Calculated properties

| Compound | Space group | Case | Functional | Remark | Result |
|---|---|---|---|---|---|
| Fe₀.₇₅Zn₀.₂₅V₂O₄ | No. 88 | randomly mixed alloy | r2SCAN+U | - | volume 10.8 Å3/atom |
| YCuSe₂ | No. 12 | Y on the Cu site (Y_{Cu}) | r2SCAN with HSE06 band edges | further charges may be stable | unpaired electron number in the q = +2 state 0.00; unpaired electron number in the q = +1 state 1; unpaired electron number in the q = 0 state 0.00 |